Calculated properties

When SrTlCs₂Br₅ [Cmc2₁] is calculated with r2SCAN meta-GGA, the formation energy is -1.92 eV per atom. We ran r2SCAN meta-GGA on Gd₂GeWO₈ [I-4] and found that its formation energy is -2.92 eV per atom.